Simulation summary

Crystal; Symmetry; Case; Theory; Result
L12 Ag3Au(111); -; thickness t = 9.6 Å; PBE; γ_surf 0.75 J/m^2
YCI; -; sheet; PBEsol; "lattice parameter along the a axis 3.834 Å; b-axis lattice constant 7.172 Å; avg. NN distance r_NN 2.238 Å; vertical distance between the top and bottom atoms 6.911 Å; average distance from I to its 3 nearest neighbors 3.105 Å"
As4 Mo3 Nb1; No. 6; with -1% equibiaxial strain parallel to (001) in the ordered crystal's frame; r²SCAN+rVV10; N(E) within ~0.4 eV of E_F 0.529 states/eV per atom
Mo5 W2; No. 12; -; PET-OMAD-S (machine-learned potential); "Voigt–Reuss–Hill shear modulus 100.2 GPa; VRH Young's modulus 267.6 GPa; Poisson's ratio (Voigt–Reuss–Hill average) 0.335; longitudinal sound speed in the polycrystalline material 5.570 km/s; transverse elastic wave velocity in the polycrystal 2.775 km/s; Debye temperature from elastic constants 372.2 K"